Calculated properties

Zr5Ga2Bi2 in Cmce by r2SCAN meta-GGA -> reflectance (450 nm) 41 %, reflectance (550 nm) 45 %, reflectance (633 nm) 47 %, reflectance (650 nm) 47 %